Computed values

Q: What does r2SCAN+rVV10 give for a lone Ru adatom on two epitaxial Zn monolayers strained to the in-plane lattice of the underlying Cu(111) (remark: not checked against measurements; the adatom is metastable, as it's lower once it enters or rearranges the surface; functionals disagree on its spin; the added element's arrangement is assumed)?
A: The lowest hopping diffusion barrier is 0.564 eV.

Q: What does r2SCAN+rVV10 give for a single Mo adatom on Ru(0001) with 0.25 ML Sb substituted into the top layer (remark: not checked against measurements; the program warned about an electronic state; the slab's magnetism may be an artefact; the added element's arrangement is assumed)?
A: The lowest hopping diffusion barrier is 1.109 eV and the surface exchange barrier is 0.924 eV.